Calculated properties

adsorbate-free Ir(111), surface Ir atom (bonded to 9 Ir, and to 2 C of the adsorbate; 0.1 Å above the adsorbate-free surface's top heavy atom; one of 2 alike) beside intact adsorbed pyridine, coverage 0.98 per nm² / RPBE ΔSCF on r²SCAN+rVV10 geometries (remark: its lab check passed, but had no case like this) / Ir 4f7/2 core-electron binding energy (CEBE) from EF on a scale anchored to one measured line 60.62 eV / Ir 4f7/2 chemical shift referenced to the substrate's own Ir 4f7/2 line -0.19 eV